First-principles data

1. C20H14I2N4O2 in P-1, no. 2: r2SCAN+rVV10 electrons per atom (filled shells, C 2p) 2.7, band centre from the valence band top (filled shells, C 2p) -4.98 eV, electrons per atom (filled shells, H 1s) 0.7, band centre from the valence band top (filled shells, H 1s) -6.27 eV, electrons per atom (filled shells, O 2p) 4.7, band centre from the valence band top (filled shells, O 2p) -3.33 eV
2. C18H14N4OS in P2_1, no. 4: r2SCAN+rVV10 mean Bader charge (C) 0.22 e, mean Bader charge (H) 0.10 e, mean Bader charge (O) -1.23 e, mean Bader charge (N) -1.10 e, mean Bader charge (S) 0.31 e
3. MgIn9Ga2 in P4/mmm: DFT (r2SCAN) resistivity times mean free path along worst axis 12.6 ×10⁻¹⁶ Ω m²
4. lanthanum scandium bismuth phosphide (La2Sc2Bi2P) in I4/mmm, no. 139: r2SCAN+rVV10 shear modulus 34.8 GPa, Young's modulus 88.4 GPa, Poisson ratio 0.27, density 6.81 g/cm³, hydrostatic bulk modulus 64.3 GPa, universal anisotropy index 1.8
5. intermetallic Y3Ir2Sn4 in C2/m, no. 12: DFT (r2SCAN) states at Fermi level with spin-orbit coupling 0.40 per eV per atom
6. Mg1 Sb4 Te7 in P-3m1, no. 164: r2SCAN+rVV10 bulk modulus 33 GPa
7. Ca6AuN3Br2 in P-3m1: DFT (r2SCAN) mean electron effective mass 0.30 m_e
8. La3O4Te in P4/mmm: DFT (r2SCAN) reflectance (450 nm) 8 %, reflectance (550 nm) 5 %, reflectance (633 nm) 9 %, reflectance (650 nm) 12 %
9. Ba2 P3 Si1 in Cmce, no. 64: r2SCAN+rVV10 electrons per atom (filled shells, Ba 5p) 6.0, band centre from the Fermi level (filled shells, Ba 5p) -12.61 eV, electrons per atom (filled shells, Si 3p) 2.5, electrons per atom (filled shells, P 3p) 4.3, band centre from the Fermi level (filled shells, P 3p) -1.62 eV
10. copper gold silicide (CuAu14Si) in Amm2, no. 38: DFT (r2SCAN) volume 17.2 Å³/atom
11. Cs1 I1 O6 Sr2 in R3, no. 146: DFT (r2SCAN) distance to the next valence band 0.03 eV
12. intermetallic Sc5Zr in P-62m, no. 189: DFT (r2SCAN) magnetisation 0.030 T, spin polarisation at Fermi level -14 %
13. C18H14N2O2S2 in P2_1/c, no. 14: r2SCAN+rVV10 shifted to the HSE06 gap calculated onset above band gap 0.00 eV, onset of direct absorption at 10 per μm 2.68 eV, direct absorption at 589 nm 0.00 per μm, efficiency of an ideal solar cell 0.5 μm thick by direct absorption 8.2 %
14. CdC4N2H4Cl2 in C2/m: r2SCAN+rVV10 shifted to the HSE06 gap refractive index at 589 nm (at 18° from c) 1.70, refractive index at 589 nm (along b) 1.86, refractive index at 589 nm (at 14° from a) 1.97
15. CaAg4Sb2 in R-3m: DFT (r2SCAN) quadrupole coupling size (Sb) 46.6 MHz, highest NQR line (Sb) 14.0 MHz
16. intermetallic La2Cu2In in Cmmm, no. 65: DFT (r2SCAN) states at the Fermi level 0.77 per eV per atom